{"compound": "surface reaction CO2_ads → CO_ads + O_ads on Ru(0001) with 9.8 × 10¹⁴ cm⁻² of preadsorbed O", "system": "cell cross-section 1.02 nm^2", "method": "rev-vdW-DF2", "remark": "this method missed its lab check on clean surfaces' barriers; it binds differently on the clean surface", "ΔEa,app (covered − clean), with gas-phase reference states [eV]": 0.82}
{"compound": "bond-breaking step MoCl5* → MoCl4* + chlorine adatom on molybdenum (110) with a preadsorbed NH density of 10.7 nm⁻²", "system": "cell cross-section 1.12 nm^2", "method": "optB88-vdW//rev-vdW-DF2", "remark": "the same calculation in rev-vdW-DF2 missed its lab check on clean surfaces' barriers; the barrier may be too high, as the path starts above the reactants' lowest state; the layer rearranges into a higher form than its reference, and a lower one may exist; the clean surface's value is doubtful", "ΔEa,app (covered − clean), with gas-phase reference states [eV]": 4.55}
{"compound": "reaction H2* + Cl* → HCl* + H* on Rh(111) precovered with 6.0 I per nm²", "system": "cell cross-section 1.01 nm^2", "method": "rev-vdW-DF2", "remark": "this method missed its lab check on clean surfaces' barriers; DFT didn't follow the whole path; it binds differently on the clean surface; the clean surface's value is doubtful", "ΔEa,app (covered − clean), with gas-phase reference states [eV]": 0.37}